europium-intercalated graphite (EuC6), (0001) face, top layer 6 C, then Eu | r²SCAN | work function φ: 3.58 eV
strontium metavanadate in C2/m, No. 12, native O interstitial (O_i) | HSE06 (remark: The perfect crystal gains by a distortion that a defect or a carrier set off in another calculation, so it is probably unstable at 0 K, and these numbers are for the undistorted form) | transition level ε(1+/0) measured from the VBM: 1.61 eV | transition level ε(1+/0) measured down from the CBM: 2.38 eV | transition level ε(0/2-) measured from the VBM: 2.87 eV | transition level ε(0/2-) measured down from the CBM: 1.13 eV